Computed values

* Zn4Sc5La, (101) surface slab, ~10 Å thick, indexed on the ordered crystal's axes, outermost Sc replaced by Zr: HISS workfunction 3.68 eV
* Ba2AgO4 [I4/mmm], (001) surface, 12.9 Å film: DFT-LDA DOS near EF (about ±0.2 eV) 0.523 states/eV per atom
* Zr2Ni12Si7 [P-3], Ge substituting for Si (6-fold site), 1 in 14: DFT (PBEsol) energy of substitution 0.44 eV
* Cu3Ag7 (0 1 0) [Amm2], film thickness 4.0 Å: hybrid DFT (HSE06) (remark: doubtful: it includes the strain energy of another functional's geometry) surface energy per unit area 0.96 J/m^2